ferrite (Fe), (111) facet, thickness t = 7.4 Å; EAM (force field); γ_surf 2.00 J/m2; vs experimental value: Fe (Im-3m): mean surface energy = 1.95 J/m²
As3Ga2In (100) in I-4m2, #119, thickness t = 6.2 Å; RPBE; ionisation energy 4.71 eV
ordered Mg0.5Zn0.5O (010) in Cmmm, #65, thickness t = 3.9 Å; DFT-LDA; γ_surf 3.54 J/m2
NNb2P3Ta2 in C2, #5; DFT (PBE) (remark: doubtful: it includes the strain energy of another functional's geometry); formation energy -0.87 eV per atom
CoNiCuSn in P21/m, (010) surface, 6.4 Å film; DFT (PBE); nearest-neighbor distance averaged over all atoms 2.521 Å; film thickness t from the outermost nuclear positions 4.769 Å; shortest interatomic distance 2.354 Å
CdMgO6Zn4 in C2, #5; SevenNet-0+D3(BJ) (machine-learned potential); average volume per atom 12.8 Å³/atom
BaCuGaP2 in I-4m2, (100) surface, 5.9 Å film; DFT (PBE); work function 3.73 eV
Ge5SiTa3 (001) in C2, #5, thickness t = 6.7 Å; r2SCAN meta-GGA; work function 4.33 eV
zinc-blende Si0.5Ge0.5 (110), H-capped slab of thickness 4.0 Å; HSE06@PBE; ionisation energy 5.45 eV
ordered InAs0.5P0.5 (11-20) in P3m1, #156, thickness t = 4.2 Å; r²SCAN+rVV10; electron affinity 3.52 eV
ordered Hf0.5Zr0.5N in P-3m1, #164, Bi_Hf defect, substituted fraction x = 1/8; r2SCAN meta-GGA; electronic DOS in a window of about ±0.4 eV centered on the Fermi energy 0.247 states/eV per atom
Mo2Te8TiW in Pm, #6; PBE+D3(BJ); average volume per atom 24.2 Å³/atom
NiPt3Si4 in I4mm, neutral Si vacancy (next to 1 Ni and 5 Pt), 32-atom cell, from the pure elements; MACE-MPA-0 (machine-learned potential); defect formation enthalpy ΔH_f 1.05 eV
C2K2Pt in P-3m1, #164; HSE06@PBE; calculated smallest direct gap 1.743 eV
N2ScTi (010) in Pmmn, #59, thickness t = 8.8 Å; DFT (PBE); work function 2.65 eV
beta-SiZr (001) in Cmcm, #63, thickness t = 13.2 Å; DFT (PBE); calculated band gap 0.00 eV; vs experimental value: bulk SiZr (phase not stated): band gap = 0 eV (metallic, no gap)